| Crystal | Case | Theory | Remark | net spin magnetization summed over all As sites [electrons] | net spin magnetization summed over all Ga sites [electrons] | net spin magnetization summed over all H sites [electrons] | net spin magnetization summed over all Si sites [electrons] |
|---|---|---|---|---|---|---|---|
| GaAs (gallium arsenide) | H_i-Si_Ga complex, +1 charge state, S = 1/2, near-C3v symmetry | r2SCAN on HSE06 geometries | this charge is never the stable one | 0.63 | 0.10 | 0.13 | 0.14 |